Computed values

compound, space group, system, functional, remark, principal component of A(¹⁷⁷Hf) with the smallest absolute value [MHz], intermediate-magnitude principal value of the ¹⁷⁷Hf hyperfine tensor [MHz], largest-magnitude principal value of the ¹⁷⁷Hf hyperfine tensor [MHz]
monoclinic hafnium oxide, #14, "Sr_Hf–V_O center, charge -1, spin 1/2, on the O site with 3 Hf at a mean 2.08 Å, about C1 symmetry, nucleus: Hf with 6 O at 2.05 to 2.18 Å, with the most spin", HSE06 hybrid DFT, "hardly checked against measurements for such a metal; the orbital term is left out, and may be large; the isotropic part lacks core polarization", 207, 214, 253